Computed values

Ti$_3$W (Immm, no. 71) by WC -> mean density of states in a window of roughly ±0.2 eV centred on E$_F$ 1.374 states/eV per atom, mean Fermi velocity ⟨v$_F$⟩ 2.663 10⁵ m/s